First-principles data

Crystal & Space group & Theory & Result & observed \\
\hline
tetragonal Cl12 Cs4 Sn1 W1 & P4/mmm & PET-MAD-S 1.6 (machine-learned potential) & E$_{form}$ -1.7 eV/atom & - \\
1T-PtSe$_2$ & - & rev-vdW-DF2 & density 9.504 g/cm^3; mean nearest-neighbour (NN) spacing 2.539 Å; a-axis length 3.784 Å; c lattice constant 4.973 Å; average nearest-neighbor distance at the 6-coordinate Pt site 2.539 Å & density 9.53 g/cm³, a = 3.73, c = 5.07 Å (CdI2 type, X-ray diffraction) \\